Crystal & Symmetry & System & Theory & Remark & Result \\
\hline
wurtzite CdTe & P63mc & - & r²SCAN & - & lowest optical phonon at the zone centre (negative if imaginary) 29.53 cm⁻¹ \\
In4Al4P4Sb3As & R3m & +1% biaxial strain in the (0001) plane & PET-MAD-S 1.6 (machine-learned potential) & - & energy relative to the unstrained cell 1.987 meV/atom; mean in-plane stress, positive in tension 1.201 GPa \\
orthorhombic TiV2NbO8 & Pmmm & - & SCAN & - & density of states within about 0.4 eV of the Fermi level 0.318 states/eV per atom; spin polarisation near the Fermi level 80.22 %; largest spin moment on one atom 1.396 μB \\
monoclinic AlNbAs2Cl2 & P2/m & pressurized to 8 GPa & r²SCAN+rVV10 & doubtful: the k-mesh, or the interpolation on it, may be too coarse & density of states within about 0.2 eV of the Fermi level 0.430 states/eV per atom \\